Computed values

When NiPt (space group R-3m, No. 166) is calculated with r2SCAN meta-GGA, the modulus of rigidity (G) is 104 GPa and the E-modulus is 269 GPa. We ran r2SCAN meta-GGA on Ho8Ir7Si (space group Pm-3m, No. 221) and found that its modulus of rigidity (G) is 22 GPa and its E-modulus is 62 GPa. When Zn5Ni24VO30 (space group C2/m, No. 12) is calculated with r2SCAN+U, the modulus of rigidity (G) is 100 GPa and the E-modulus is 259 GPa. When CrTi5N6 (space group C2/m, No. 12) is calculated with r2SCAN meta-GGA, the modulus of rigidity (G) is 198 GPa and the E-modulus is 484 GPa.